DFT results

When hafnium-site aluminum neighboring hafnium-site scandium (Al(Hf)–Sc(Hf)) in o-hafnium(IV) oxide (Pca21, no. 29) (charge -1, spin 1/2, about C1 symmetry, nucleus: Hf with 7 O at 2.03 to 2.29 Å, 2.29 Å from the atom with the most spin) is calculated with r²SCAN on HSE06 geometries (remark: this charge is never the stable one; the electron may be partly the host's own), the Voronoi atomic spin population ρ is -0.007 electrons.